DFT results

According to HSE06 ΔSCF, a Si atom (bonded to 1 O at 1.64 Å and 3 Si at 2.30 to 2.37 Å; bonded to the added O; 0.8 Å into the Si from the interface) at a Si dangling bond (backed by three Si, a centre of the Pb family) with added OH (charge 0; 0.3 Å into the Si from the interface) in a stack of SiO2/Si(001) stack (structure 3) (remark: atoms' shifts narrowly missed their lab check; one small model of the interface; includes a wider rearrangement of the stack; atoms move off their sites; the frozen core made Si's shifts 12% too large in test molecules) has a Si 2p binding energy shift with respect to the average in the interior of defect-free silicon of 0.55 eV.